* Hf2NSb2 (#164), (0001) face: r2SCAN workfunction 4.5 eV
* Br2N2TiZr (#13): HSE06 computed direct gap Eg^dir 2.18 eV
* Be2AsI (I-42d): HSE06+D3 enthalpy of formation -0.2 eV atom⁻¹
* Er2S2Te (#71): HSE06 (remark: 4f levels left out) computed direct gap Eg^dir 2.84 eV
* Sm2Bi4O9 (P21212): r2SCAN enthalpy of formation -2.1 eV atom⁻¹
* OV⁰ in 3C-SiC (1.13% ¹³C, 0.5% ²⁹Si) at strain ε = (−1%, −1%, 0%): r2SCAN broken-symmetry total energies singlet energy relative to the triplet 0.20 eV
* Cu4La3Pt4 (#71), (121) face: r2SCAN molecular CH4 adsorption energy (DFT, r2SCAN) -0.22 eV
* AlBaIr (#129): r2SCAN+rVV10 magnetic moment 0.0 μB/atom